r2SCAN+rVV10 run on europium(III) chloride in P2₁/m, monoclinic finished: Pugh's ductility index (B/G) = 1.97, longitudinal elastic wave velocity (vl) = 3.83 km/s, transverse elastic wave velocity vt = 2.11 km/s, average sound velocity = 2.35 km/s, Debye characteristic temperature = 241 K, κL,min = 0.53 W/m·K
r2SCAN meta-GGA run on Na₁₄LiBa₁₄N₆ in Fm3̄m, cubic (remark: metallic, and in good metals electrons carry most of the heat) finished: Pugh's ductility index (B/G) = 1.80, longitudinal elastic wave velocity (vl) = 2.18 km/s, transverse elastic wave velocity vt = 1.23 km/s, average sound velocity = 1.37 km/s, Debye characteristic temperature = 118 K, κL,min = 0.22 W/m·K
r2SCAN meta-GGA run on NbWMo₂ in Immm, orthorhombic (remark: metallic, and in good metals electrons carry most of the heat) finished: Pugh's ductility index (B/G) = 2.23, longitudinal elastic wave velocity (vl) = 5.86 km/s, transverse elastic wave velocity vt = 3.10 km/s, average sound velocity = 3.47 km/s, Debye characteristic temperature = 408 K, κL,min = 1.0 W/m·K
r2SCAN meta-GGA run on Mg4RuIrSi2 in P-6m2 (remark: metallic, and in good metals electrons carry most of the heat) finished: Pugh's ductility index (B/G) = 1.67, longitudinal elastic wave velocity (vl) = 5.86 km/s, transverse elastic wave velocity vt = 3.38 km/s, average sound velocity = 3.75 km/s, Debye characteristic temperature = 437 K, κL,min = 1.1 W/m·K
r2SCAN meta-GGA run on V₄Mo₂Al₃ in C2/m, monoclinic (remark: metallic, and in good metals electrons carry most of the heat) finished: Pugh's ductility index (B/G) = 2.00, longitudinal elastic wave velocity (vl) = 6.35 km/s, transverse elastic wave velocity vt = 3.48 km/s, average sound velocity = 3.88 km/s, Debye characteristic temperature = 473 K, κL,min = 1.2 W/m·K
r2SCAN+rVV10 run on C₆H₂KN₃O₇ in P2₁/m, monoclinic finished: Pugh's ductility index (B/G) = 3.42, longitudinal elastic wave velocity (vl) = 3.87 km/s, transverse elastic wave velocity vt = 1.77 km/s, average sound velocity = 2.00 km/s, Debye characteristic temperature = 267 K, κL,min = 0.83 W/m·K
r2SCAN meta-GGA run on CoPtZn₂ in Fm3̄m, cubic (remark: metallic, and in good metals electrons carry most of the heat) finished: Pugh's ductility index (B/G) = 2.97, longitudinal elastic wave velocity (vl) = 4.40 km/s, transverse elastic wave velocity vt = 2.12 km/s, average sound velocity = 2.39 km/s, Debye characteristic temperature = 300 K, κL,min = 0.86 W/m·K
r2SCAN meta-GGA run on Sr₂PdAl₃ in P6₃/mmc, hexagonal (remark: metallic, and in good metals electrons carry most of the heat) finished: Pugh's ductility index (B/G) = 1.52, longitudinal elastic wave velocity (vl) = 4.85 km/s, transverse elastic wave velocity vt = 2.87 km/s, average sound velocity = 3.18 km/s, Debye characteristic temperature = 335 K, κL,min = 0.74 W/m·K
r2SCAN+rVV10 run on La₆BiS₄ in Cmcm, orthorhombic (remark: metallic, and in good metals electrons carry most of the heat) finished: Pugh's ductility index (B/G) = 2.33, longitudinal elastic wave velocity (vl) = 4.22 km/s, transverse elastic wave velocity vt = 2.20 km/s, average sound velocity = 2.46 km/s, Debye characteristic temperature = 241 K, κL,min = 0.52 W/m·K
r2SCAN+rVV10 run on CrPTeS₃ in C2/m, monoclinic finished: Pugh's ductility index (B/G) = 1.57, longitudinal elastic wave velocity (vl) = 3.69 km/s, transverse elastic wave velocity vt = 2.16 km/s, average sound velocity = 2.40 km/s, Debye characteristic temperature = 250 K, κL,min = 0.55 W/m·K
r2SCAN+rVV10 run on Y₆BiAs₅ in C2/m, monoclinic (remark: metallic, and in good metals electrons carry most of the heat) finished: Pugh's ductility index (B/G) = 1.48, longitudinal elastic wave velocity (vl) = 4.96 km/s, transverse elastic wave velocity vt = 2.96 km/s, average sound velocity = 3.27 km/s, Debye characteristic temperature = 331 K, κL,min = 0.70 W/m·K
r2SCAN+U run on Sr₂TaMoO₆ in P2₁/c, monoclinic finished: Pugh's ductility index (B/G) = 2.05, longitudinal elastic wave velocity (vl) = 6.39 km/s, transverse elastic wave velocity vt = 3.47 km/s, average sound velocity = 3.87 km/s, Debye characteristic temperature = 489 K, κL,min = 1.3 W/m·K